First-principles data

* MgZnF4 (C2/m): r²SCAN+rVV10 1L electron affinity 3.08 eV, layer thickness between outermost atomic planes 1.92 Å, lattice strain on going from bulk to free-standing monolayer -0.2 %, interlayer spacing in the crystal 4.26 Å, minimum interatomic separation between neighbouring layers 2.93 Å
* Ba4Zr3O10 (I4/mmm, tetragonal): r²SCAN with HSE06 band edges p-type doping limit above the VBM 1.00 eV